## Fe$_7$Ti$_3$O$_{15}$ (P-1, No. 2)
r2SCAN+U results
D$_{calc}$: 4.93 g cm⁻³
energy above the lowest-energy combination of other phases: 5 meV atom⁻¹

## GeV3O9 (Cc)
r2SCAN+U results
D$_{calc}$: 3.24 g cm⁻³
energy above the lowest-energy combination of other phases: 56 meV atom⁻¹

## double perovskite Tb$_2$NiMnO$_6$
r2SCAN+U results
D$_{calc}$: 8.03 g cm⁻³
energy above the lowest-energy combination of other phases: -49 meV atom⁻¹

## Ac2PbGe2 (Cmmm), no spin
r2SCAN+rVV10 results
D$_{calc}$: 9.08 g cm⁻³
E$_{coh}$: 4.56 eV atom⁻¹
DOS at the Fermi level: 0.56 per eV per atom

## ordered ZnTe$_{0.8}$Se$_{0.2}$ (P3m1, No. 156)
r2SCAN+rVV10 results
D$_{calc}$: 5.64 g cm⁻³
energy above the lowest-energy combination of other phases: 23 meV atom⁻¹
E$_{coh}$: 2.68 eV atom⁻¹

## Ag$_4$CdIn (F-43m, No. 216)
r²SCAN results
D$_{calc}$: 9.27 g cm⁻³
energy above the lowest-energy combination of other phases: 108 meV atom⁻¹
E$_{coh}$: 2.44 eV atom⁻¹
DOS at the Fermi level: 0.39 per eV per atom

## SbTeSe3 (P21/m)
r2SCAN+rVV10 results
D$_{calc}$: 5.42 g cm⁻³
energy above the lowest-energy combination of other phases: 109 meV atom⁻¹
E$_{coh}$: 2.72 eV atom⁻¹
DOS at the Fermi level: 0.39 per eV per atom

## SnTe (Pm-3m, No. 221)
r2SCAN+rVV10 results
D$_{calc}$: 7.12 g cm⁻³
energy above the lowest-energy combination of other phases: 286 meV atom⁻¹
E$_{coh}$: 2.95 eV atom⁻¹
DOS at the Fermi level: 0.65 per eV per atom
experiment: SnTe (Fm-3m): cohesive energy 568 kJ/mol, or 2.94 eV per atom (heats of formation); SnTe (rock salt, Fm-3m): density 6.4 g/cm³ (300 K)